Calculated properties

We ran DFT-r2SCAN on Nb2Se5 [C2/c] and found that its crystal density is 5.475 g/cm³, its average distance from each atom to its closest neighbor is 2.427 Å, its cell parameter a is 15.74 Å, its lattice parameter b is 6.607 Å, its lattice constant c is 6.996 Å and its β (conventional cell) is 104.5 deg.

When orthorhombic SrLi2SiTe4 [#23] is calculated with DFT-r2SCAN, the crystal density is 4.387 g/cm³, the average distance from each atom to its closest neighbor is 2.714 Å, the cell parameter a is 7.486 Å, the lattice parameter b is 7.486 Å, the lattice constant c is 8.645 Å and the ⟨dNN⟩ (Li site, 5-fold coordination) is 3.109 Å.

When orthorhombic Ta-Pt compound Ta5Pt [#65] is calculated with DFT-r2SCAN, the crystal density is 17.51 g/cm³, the average distance from each atom to its closest neighbor is 2.795 Å, the cell parameter a is 4.618 Å, the lattice parameter b is 13.52 Å, the lattice constant c is 3.342 Å and the Ta-site bond distance averaged over the first neighbor shell is 2.992 Å.

We ran DFT-r2SCAN on orthorhombic Li3H2F [#71] and found that its crystal density is 1.436 g/cm³, its average distance from each atom to its closest neighbor is 1.998 Å, its cell parameter a is 2.830 Å, its lattice parameter b is 4.012 Å, its lattice constant c is 8.523 Å and its ⟨dNN⟩ (Li site, 6-fold coordination) is 2.005 Å.

When orthorhombic WSiC2 [#26] is calculated with DFT-r2SCAN, the crystal density is 8.819 g/cm³, the average distance from each atom to its closest neighbor is 1.910 Å, the cell parameter a is 3.212 Å, the lattice parameter b is 6.143 Å, the lattice constant c is 4.503 Å and the ⟨dNN⟩ (W site, 5-fold coordination) is 2.161 Å.

When rhombohedral Ra2LaSbO6 [#148] is calculated with DFT-PBEsol, the crystal density is 8.186 g/cm³, the average distance from each atom to its closest neighbor is 2.231 Å, the cell parameter a is 6.150 Å, the lattice constant c is 15.03 Å and the ⟨dNN⟩ (Sb site, 6-fold coordination) is 2.008 Å.

When BaNi [P63/mmc] is calculated with DFT-r2SCAN, the crystal density is 6.004 g/cm³, the average distance from each atom to its closest neighbor is 2.777 Å, the cell parameter a is 5.161 Å, the lattice constant c is 4.700 Å and the ⟨dNN⟩ (Ni site, 2-fold coordination) is 2.350 Å.

When corundum-type divanadium trioxide is calculated with DFT-r2SCAN, the crystal density is 4.976 g/cm³, the average distance from each atom to its closest neighbor is 1.970 Å, the cell parameter a is 4.973 Å, the lattice constant c is 14.01 Å and the mean V–neighbor distance (6 nearest neighbors) is 2.018 Å. As measured, it has a density of 4.87 g/cm³ (corundum, given as specific gravity) and a = 4.951 Å (corundum).